Calculated properties

Crystal & Space group & System & Method & Remark & Surface energy [J/m²] \\
\hline
Gd7HfV7SiO32 & Fmm2, orthorhombic & (210) slab & DFT (r2SCAN) & may be polar & 0.7 \\
ZrCu2Zn & Fm-3m, cubic & (211) slab & DFT (r2SCAN) & - & 1.9 \\
AgAu2TaTe4 & P-42m & (111) surface & r2SCAN+rVV10 & - & 0.5 \\
caesium magnesium fluoride (CsMgF3) & Pm-3m, cubic & (211) slab & r2SCAN+rVV10 & - & 0.5 \\
Zr8Sn15TcO47F & P1, triclinic & (01-1) slab & DFT (r2SCAN) & - & 1.2 \\
HfTa2Co2CuInSn2 & Imm2 & (051) surface, no spin & DFT (r2SCAN) & may be polar & 2.1 \\
Ta3AlSi5 & C2, monoclinic & (111) slab & DFT (PBEsol) & - & 2.3 \\
CsSc4GeO2Te2 & P4/mmm, tetragonal & (001) slab & DFT (r2SCAN) & - & 0.3 \\
ScHfFe4 & P63mc, hexagonal & (10-13) slab & DFT (r2SCAN) & - & 2.3 \\
ZnBe3O4 & I-42m, tetragonal & (102) slab & DFT (r2SCAN) & - & 1.2 \\
CaNd2Os3Si9 & Cmmm, orthorhombic & (110) slab & DFT (r2SCAN) & - & 1.1 \\
Zn3GaS4Cl & Cmc21, orthorhombic & (010) slab & r2SCAN+rVV10 & - & 0.1 \\